DFT-r2SCAN gives K₃LuP₂O₈ (P2₁/m, No. 11) an average electron effective mass of 0.52 mₑ.
r2SCAN+rVV10 gives KPrSeS (R3m) an average electron effective mass of 0.55 mₑ.
r2SCAN+rVV10 predicts that Ag3Br2Cl4 (C2/m) has an average electron effective mass of 2.00 mₑ.
r2SCAN+U predicts that FeZnRbCs₅O₅ (Cm, No. 8) has an average electron effective mass of 0.45 mₑ.
r2SCAN+rVV10 gives BaSe3 (P-421m) an average electron effective mass of 0.57 mₑ.
r2SCAN+U gives the calcium chromium oxide CaCr₂O₄ (Cmcm, No. 63) an average electron effective mass of 4.00 mₑ.
r2SCAN+rVV10 gives C12H14O3 (P-1) an average electron effective mass of 6.80 mₑ.
r2SCAN+rVV10 predicts that In2GeTe6 (C2/c) has an average electron effective mass of 0.67 mₑ.